Calculated properties

compound & symmetry & functional & result \\
\hline
rhombohedral Pb$_2$MgSnS$_4$ & #166 & r²SCAN & effective mass of electrons 0.29 m_0 \\
K3O4F & I4/mmm & r²SCAN & crystallographic density D$_x$ 2.414 g/cm3; nearest-neighbor distance averaged over all atoms 1.970 Å; cell length a 3.826 Å; lattice constant c 18.82 Å; K-site bond distance averaged over the first neighbor shell 2.762 Å \\